Computed values

| compound | symmetry | case | method | net unpaired spin inside the atomic Voronoi polyhedron [electrons] |
|---|---|---|---|---|
| diamond cubic Si | Fd-3m | Zn on Si's site next to interstitial Cr, charge 0, spin 2, about Cs symmetry, nucleus: Si with 4 Si at 2.33 to 2.36 Å, 4.88 Å from the atom with the most spin | PBEsol on HSE06 geometries | 0.032 |
| 4H-SiC | P6_3mc | complex of a Mg substitutional on Si and a B substitutional on Si (MgSi–BSi), 4H polytype, charge +1, spin 1, on the quasi-cubic site of Si and the quasi-cubic site of Si, about C1 symmetry, nucleus: Mg with 4 C at 2.15 to 2.29 Å, part of the defect, 2.15 Å from the atom with the most spin | DD-PBE0 on HSE06 geometries | 0.086 |